Computed values

Cu5O2(AsO4)2 (P-1)
functional: PET-OMat corrected by r²SCAN, by classical dynamics
mean linear thermal expansion coefficient from 300 to 1200 K by molecular dynamics with a DFT-corrected potential: 13.3 10⁻⁶/K

monoclinic Ni2Co(PO4)2 (#4)
functional: PET-OMat corrected by r²SCAN+U, by classical dynamics
mean linear thermal expansion coefficient from 300 to 1200 K by molecular dynamics with a DFT-corrected potential: 12.4 10⁻⁶/K